Computed values

Si vacancy with added 4 H near the interface of HfO2/SiO2 on Si0.75Ge0.25(001) strained to Si, 3.1 Å beneath interface 1 in Si0.75Ge0.25, upper (001) Si0.75Ge0.25–SiO2 interface | HISS (remark: one site in one model; a nearby site is lower; a lower state of another sort isn't counted; not checked against measurements) | binding energy relative to 4 free H atoms (positive if bound), Fermi level at mid-gap of Si0.75Ge0.25 13.01 eV